| Crystal | Symmetry | Theory | Total DOS at the Fermi energy calculated with SOC [per eV per atom] |
|---|---|---|---|
| Rb2RhI2Br4 | Fmmm | r2SCAN+rVV10 | 0.45 |